Simulation summary

r2SCAN meta-GGA run on tetragonal (P42/nmc) HfO2 with In on 3.12% of the cation sites and Ta on 3.12% of the cation sites, stress-free, one quasi-random Hf30InTaO64 cell (remark: the same calculation in r2SCAN+rVV10 missed its lab check; the tetragonal cell has distorted in this method) finished: energy relative to the polar Pca21 phase = 74.9 meV per formula unit
HSE06 on r2SCAN+rVV10 geometries run on antipolar Pbca-ZrO₂ with 12.5% of the host cations replaced by gadolinium and 12.5% by tantalum, 0 GPa, Zr₂₄Gd₄Ta₄O₆₄ quasirandom supercell, single configuration (remark: not checked against measurements) finished: energy relative to the polar Pca21 phase = -3.2 meV per formula unit
DFT-LDA run on monoclinic (P21/c) HfO2 with Sc on 12.5% of the cation sites and Nb on 12.5% of the cation sites, stress-free, one quasi-random Hf24Sc4Nb4O64 cell (remark: not checked against measurements) finished: energy relative to the polar Pca21 phase = -49.7 meV per formula unit
r2SCAN meta-GGA run on P21/c HfO₂ doped with 25% Zr on cation sites, the dopants filling adjacent cation planes in turn perpendicular to the b axis of the polar phase, unstrained Hf₂₄Zr₈O₆₄ supercell (remark: not checked against measurements) finished: energy relative to the polar Pca21 phase = -58.5 meV per formula unit
r2SCAN+rVV10 run on m-phase HfO₂ (P21/c), Sn dopant at 6.25% of cation sites, non-charge-compensated O vacancies at 1.56% of O sites, 0 GPa, Hf₃₀Sn₂O₆₃ quasirandom supercell, single configuration (remark: not checked against measurements) finished: energy relative to the polar Pca21 phase = -32.2 meV per formula unit
DFT-LDA run on Hf₀.₅Zr₀.₅O₂:Al,Ti (P21/c monoclinic), Al on 12.5% and Ti on 6.25% of cation sites, compensating vacancies on 3.12% of O sites, 0 GPa, Hf₁₃Zr₁₃Al₄Ti₂O₆₂ quasirandom supercell, single configuration (remark: not checked against measurements; a more distorted form of the stress-free polar phase is lower) finished: energy relative to the polar Pca21 phase = -62.8 meV per formula unit
DFT-LDA run on ZrO₂:La,Ge (P21/c monoclinic), La on 6.25% and Ge on 3.12% of cation sites, compensating vacancies on 1.56% of O sites, 0 GPa, Zr₂₉La₂GeO₆₃ quasirandom supercell, single configuration (remark: not checked against measurements) finished: energy relative to the polar Pca21 phase = -15.7 meV per formula unit
HSE06 on r2SCAN+rVV10 geometries run on Bi-doped tetragonal (P42/nmc) HfO₂ with Bi on 12.5% of cation sites and compensating vacancies on 3.12% of O sites, 0 GPa, Hf₂₈Bi₄O₆₂ quasirandom supercell, single configuration (remark: the same calculation in r2SCAN+rVV10 missed its lab check; the tetragonal cell is distorted, and is tetragonal only on average) finished: energy relative to the polar Pca21 phase = 2.6 meV per formula unit